DFT results

a-SiO2 slab with 4.1 surface OH per nm², dicobalt hexacarbonyl tert-butylacetylene adsorbed on a full inhibitor layer of (dimethylamino)trimethylsilane (bound by SiMe3(NMe2) + H* → SiC3H9* + C2H7N; 2.8 per nm²), 1.45 nm² cell | transition-state theory on optB88-vdW//r2SCAN+rVV10 (remark: not checked against measurements; one patch of a glass that a learned potential made; the slab has a lower form; with estimated vibrations) | log10 of the molecular desorption rate constant in s⁻¹ at 150 °C: 9.4 | log10 of the molecular desorption rate constant in s⁻¹ at 250 °C: 11.2 | log10 of the molecular desorption rate constant in s⁻¹ at 350 °C: 12.5
clean Cu(111), tris(acetylacetonato)ruthenium adsorbed, 1.48 nm² cell | transition-state theory on optB88-vdW//r2SCAN+rVV10 (remark: not checked against measurements; a lower, reacted state exists) | log10 of the molecular desorption rate constant in s⁻¹ at 150 °C: 12.1